Computed values

Within DFT (r2SCAN), K2Tl4O7 in P-31m is found to have a ⟨q_Bader⟩(K) of 0.87 e, a ⟨q_Bader⟩(Tl) of 1.52 e and a ⟨q_Bader⟩(O) of -1.11 e.

C16H14ClNO4 in P-1 was studied in r2SCAN+rVV10, where its ⟨q_Bader⟩(C) equals 0.33 e, its ⟨q_Bader⟩(H) equals 0.06 e, its ⟨q_Bader⟩(O) equals -1.18 e, its ⟨q_Bader⟩(N) equals -1.26 e and its ⟨q_Bader⟩(Cl) equals -0.15 e.

Within r2SCAN+U, SrFeSbO5 in C2/c is found to have a ⟨q_Bader⟩(Sr) of 1.66 e, a ⟨q_Bader⟩(Fe) of 1.84 e, a ⟨q_Bader⟩(Sb) of 3.11 e and a ⟨q_Bader⟩(O) of -1.32 e.

Ni2RhAu in P4/mmm was studied in DFT (r2SCAN), where its ⟨q_Bader⟩(Ni) equals 0.26 e, its ⟨q_Bader⟩(Rh) equals -0.20 e and its ⟨q_Bader⟩(Au) equals -0.33 e.

TaMo3Ga2C2 in P3m1 was studied in DFT (r2SCAN), where its ⟨q_Bader⟩(Ta) equals 1.34 e, its ⟨q_Bader⟩(Mo) equals 0.87 e, its ⟨q_Bader⟩(Ga) equals -0.36 e and its ⟨q_Bader⟩(C) equals -1.61 e.

Within DFT (r2SCAN), Zn13In in Fm-3c is found to have a ⟨q_Bader⟩(Zn) of -0.03 e and a ⟨q_Bader⟩(In) of 0.38 e.

C14H22Cu3O16S2 in P-1 was studied in r2SCAN+rVV10, where its ⟨q_Bader⟩(Cu) equals 1.28 e, its ⟨q_Bader⟩(H) equals 0.33 e, its ⟨q_Bader⟩(C) equals 0.20 e, its ⟨q_Bader⟩(O) equals -1.29 e and its ⟨q_Bader⟩(S) equals 3.37 e.

Within r2SCAN+U, Mn2F5 in C2/c is found to have a ⟨q_Bader⟩(Mn) of 1.89 e and a ⟨q_Bader⟩(F) of -0.76 e.